We ran r²SCAN on monoclinic Ir1 Sb1 Se1 [P2$_{1}$/c] (on the lattice of IrSbTe) and found that its average nearest-neighbour interatomic distance is 2.654 angstrom and its average of the 4 shortest interatomic distances from the Se site is 2.700 angstrom.

When monoclinic Pt$_{5}$PdS$_{12}$ (platinum palladium sulfide) [C2/m] (on the lattice of Pt5PdSe12) is calculated with r2SCAN+D3(BJ), the average nearest-neighbour interatomic distance is 2.430 angstrom and the average of the 3 shortest interatomic distances from the S site is 2.431 angstrom.

When rhombohedral Ge1 Hf1 O6 Sn2 [R3] (on the lattice of Sn2HfSiO6) is calculated with r2SCAN+rVV10, the average nearest-neighbour interatomic distance is 1.957 angstrom and the average of the 6 shortest interatomic distances from the Ge site is 1.896 angstrom.

We ran HSE06 on rhombohedral Sr$_{2}$AuP (strontium gold phosphide) [R3m] (on the lattice of Ba2AuP) and found that its average nearest-neighbour interatomic distance is 3.222 angstrom and its average of the 6 shortest interatomic distances from the Sr site is 3.373 angstrom.